Computed values

* Pd2Ni (I4/mmm), (001) surface, 16.3 Å film: WC magnetization M 0.49 Bohr magnetons per atom
* Ag₂Cu₃ (P4/mmm), (100) facet, 4.2 Å slab: MEAM (force field) surface energy σ 1.15 J/m^2
* ordered Hf₀.₅Zr₀.₅Se₁.₅Te₀.₅ (C2/m), 2D form, 2 layers thick: HSE06+D3 ionization potential (IP) 5.59 eV
* AgAlO2 (P63/mmc): r2SCANh calculated widest DOS gap near the Fermi level EF 2.724 eV, calculated gap between the highest occupied and lowest unoccupied levels 2.724 eV [observed: AgAlO2 (β, cristobalite type): band gap = 2.83 eV]
* La3FeGa3Ge2 (P31m), neutral La interstitial, 27-atom cell, from the pure elements: PET-OMat-S (machine-learned potential) defect formation energy 2.20 eV
* CsRbAg6Se4 (Cm): PET-OMat-S (machine-learned potential) volume 26.6 Å³ per atom
* Ti₄CrAlN₂ (P-6m2), neutral Al vacancy, 32-atom cell, chemical potentials of the pure elements: DFT-r2SCAN defect formation energy 3.18 eV
* PdZn3 (C2/m), neutral Pd vacancy, 32-atom cell: DFT-r2SCAN mean radial shift ⟨Δr⟩ of the defect's first neighbours (negative if inward) -0.034 Å, max. displacement of host atoms 0.055 Å
* thortveitite-type In₂Si₂O₇: DD-RSH-CAM calculated widest DOS gap near the Fermi level EF 6.678 eV, calculated gap between the highest occupied and lowest unoccupied levels 6.678 eV
* ScRuFe₂C (P4/mmm), neutral Fe vacancy, simulation box of 30 atoms: DFT-HSE06 density of states within about 0.4 eV of the Fermi energy 0.395 states/eV per atom, DOS spin polarization near EF -24.76 %, net μ_spin per cell 24.72 μB, largest local spin magnetic moment μ_spin 2.820 μB
* Sc₃IrGa₅ (P-62m), (10-10) facet, 17.1 Å slab: DFT-r2SCAN work function Φ 3.69 eV
* RhNi3Ge4 (Pm), neutral Rh vacancy, 32-atom cell: DFT-r2SCAN density of states within about 0.4 eV of the Fermi energy 0.310 states/eV per atom
* Y2SiSe (R-3m), (10-10) surface, 7.0 Å film: DFT-HSE06 (remark: doubtful: it includes the strain energy of another functional's geometry) surface energy σ 1.55 J/m^2
* Pt₅Au₄ (I4/mmm), (100) facet, 8.5 Å slab: DFT-PBEsol work function Φ 5.29 eV
* AgInBi (F-43m): DFT-PBEsol lowest ω_opt(Γ) (< 0 if imaginary) 76.88 cm^-1
* Ti₂W₄CN₅ (P3m1), neutral N vacancy (site 1 of 5), simulation box of 48 atoms: DFT-r2SCAN density of states within about 0.4 eV of the Fermi energy 0.364 states/eV per atom